Simulation summary

formula, case, functional, remark, result
bare Ru(0001) substrate, "ordered monolayer of the sulfonic acid C18H38O3S (R-SO3H → RSO3* + ½ H2, R = octadecyl), 1-molecule cell, 3.97 molecules/nm²", rev-vdW-DF2, not checked against measurements, "ΔE_rxn per molecule (vs uncoated surface + gas, negative if favourable) -3.25 eV; SAM formation energy per area vs the unfunctionalized surface and gas-phase precursor (favorable when negative) -12.9 eV/nm²; work function of the bare surface 5.37 eV"
bare Cu(100), "ordered monolayer of the phosphonic acid C10H6F17O3P (R-PO(OH)2 → RPO3* + H2, R = 1H,1H,2H,2H-perfluorodecyl), 3.16 molecules per nm², 1 per cell", rev-vdW-DF2, not checked against measurements, "ΔE_rxn per molecule (vs uncoated surface + gas, negative if favourable) -1.89 eV; SAM formation energy per area vs the unfunctionalized surface and gas-phase precursor (favorable when negative) -6.0 eV/nm²; work function of the bare surface 4.81 eV"
clean TiN(100) surface, "ordered monolayer of the thiol C10H5F17S (R-SH → RS* + ½ H2, R = 1H,1H,2H,2H-perfluorodecyl), 2-molecule cell, 3.2 molecules/nm²", r2SCAN+rVV10 on rev-vdW-DF2 geometries, not checked against measurements, "ΔE_rxn per molecule (vs uncoated surface + gas, negative if favourable) -2.22 eV; work function of the bare surface 2.79 eV"
bare Rh(111) substrate, "ordered monolayer of the phosphonic acid C12H27O3P (R-PO(OH)2 → RPO3H* + ½ H2, R = dodecyl), 2-molecule cell, 4.6 molecules/nm²", BEEF-vdW on rev-vdW-DF2 geometries, not checked against measurements, "ΔE_rxn per molecule (vs uncoated surface + gas, negative if favourable) -1.70 eV; work function of the bare surface 5.36 eV"
bare α-Al2O3(0001) slab, "ordered monolayer of the amine C12H27N (R-NH2 → RNH2*, R = dodecyl), 1-molecule cell, 5.11 molecules/nm²", r2SCAN+rVV10 on rev-vdW-DF2 geometries, not checked against measurements, "ΔE_rxn per molecule (vs uncoated surface + gas, negative if favourable) -2.46 eV"
bare Mo(110) substrate, "ordered monolayer of the phosphonic acid C11H23O3P (R-PO(OH)2 → RPO3H* + ½ H2, R = undec-10-enyl), 1-molecule cell, 4.77 molecules/nm²", BEEF-vdW on rev-vdW-DF2 geometries, not checked against measurements, "ΔE_rxn per molecule (vs uncoated surface + gas, negative if favourable) -2.99 eV; work function of the bare surface 4.79 eV"
bare monoclinic WO3(001), "ordered monolayer of the phosphonic acid C6H7O3P (R-PO(OH)2 → RPO3H* + H*, R = phenyl, H* on a surface anion), 3.69 molecules per nm², 2 per cell", r2SCAN+rVV10 on rev-vdW-DF2 geometries, "not checked against measurements; protons moved, so the layer isn't quite the equation's product", "ΔE_rxn per molecule (vs uncoated surface + gas, negative if favourable) -2.38 eV"
bare W(110) substrate, "ordered monolayer of the thiol C2H6S (R-SH → RS* + ½ H2, R = ethyl), 1-molecule cell, 4.72 molecules/nm²", optB88-vdW on rev-vdW-DF2 geometries, not checked against measurements, "ΔE_rxn per molecule (vs uncoated surface + gas, negative if favourable) -2.47 eV"